First-principles data

PBEsol gives AgCuCaSi2 (#119) a DOS near EF (about ±0.2 eV) of 0.286 states/eV per atom, a Voigt–Reuss–Hill shear modulus of 50.40 GPa, an E_VRH of 128.6 GPa, a second-order elastic constant C11 of 162.3 GPa, a second-order elastic constant C12 of 38.99 GPa and a second-order elastic constant C13 of 72.10 GPa.
PBEsol gives Al5Cu4Ru (#123) a DOS near EF (about ±0.2 eV) of 0.212 states/eV per atom, a Voigt–Reuss–Hill shear modulus of 69.34 GPa, an E_VRH of 179.5 GPa, a second-order elastic constant C11 of 198.9 GPa, a second-order elastic constant C12 of 123.4 GPa and a second-order elastic constant C13 of 110.7 GPa.
HSE06 predicts that Mo5Ta3 (#38) has a DOS near EF (about ±0.2 eV) of 0.463 states/eV per atom.
mBEEF gives Zr2TiMoN4 (I4/mmm) a DOS near EF (about ±0.2 eV) of 0.593 states/eV per atom.
WC predicts that Al2TaC3 (P-3m1) (on the lattice of Zr2TaC3) has a DOS near EF (about ±0.2 eV) of 0.307 states/eV per atom.
mBEEF predicts that NiAs-type NbS (P63/mmc) (+1% uniaxial strain along [1-100]) has a DOS near EF (about ±0.2 eV) of 0.629 states/eV per atom, an average vF of 5.548 10⁵ m/s, an E_strained − E_unstrained of 0.595 meV per atom and a uniaxial stress (+ tensile, − compressive) of 1.746 GPa.
r²SCAN predicts that AuCuBa2O4 (#123) (-3% (100) biaxial strain, out-of-plane dimension fixed) has a DOS near EF (about ±0.2 eV) of 0.436 states/eV per atom, a DOS spin polarization near EF of -49.21 %, a maximum local spin moment of 0.144 Bohr magnetons and a mean biaxial stress (tension positive) of -6.265 GPa.
HSE06 gives PtSrAs (#194) a DOS near EF (about ±0.2 eV) of 0.550 states/eV per atom.
SCAN predicts that marcasite-type RuN2 (+3% [001] uniaxial strain) (remark: doubtful: the average over energy may be far from the value at the Fermi level itself, and can even change the other way) has a DOS near EF (about ±0.2 eV) of 0.376 states/eV per atom.
PBEsol predicts that InSn2Au (#123) has a DOS near EF (about ±0.2 eV) of 0.388 states/eV per atom, an average vF of 11.81 10⁵ m/s, a Voigt–Reuss–Hill shear modulus of 7.06 GPa, an E_VRH of 20.49 GPa, a second-order elastic constant C11 of 75.49 GPa and a second-order elastic constant C12 of 67.19 GPa.
LAK predicts that MoSi (#221) has a DOS near EF (about ±0.2 eV) of 1.114 states/eV per atom and an average vF of 4.641 10⁵ m/s.
PBEsol predicts that In3Ti (#139) has a DOS near EF (about ±0.2 eV) of 0.512 states/eV per atom, an average vF of 4.382 10⁵ m/s, a Voigt–Reuss–Hill shear modulus of 47.51 GPa, an E_VRH of 120.0 GPa, a second-order elastic constant C11 of 136.5 GPa and a second-order elastic constant C12 of 77.51 GPa.
PBEsol predicts that CsCl-type RuSi (#221) (-2.4% [111] uniaxial strain) has a DOS near EF (about ±0.2 eV) of 0.102 states/eV per atom, an E_strained − E_unstrained of 5.688 meV per atom and a uniaxial stress (+ tensile, − compressive) of -6.403 GPa.
BLYP predicts that AuTa (#129) (remark: doubtful: it relaxed to a cell whose proportions differ from the given one's by over 8%) has a DOS near EF (about ±0.2 eV) of 0.734 states/eV per atom and an average vF of 4.597 10⁵ m/s.
HSE06 predicts that SrNiSi2 (R3m) has a DOS near EF (about ±0.2 eV) of 0.215 states/eV per atom and an average vF of 6.175 10⁵ m/s.
PBEsol predicts that ordered Ga0.6In0.4Bi (#119) ((100)-plane biaxial strain: +1.6%) has a DOS near EF (about ±0.2 eV) of 0.138 states/eV per atom, an E_strained − E_unstrained of 3.500 meV per atom and a mean biaxial stress (tension positive) of 1.009 GPa.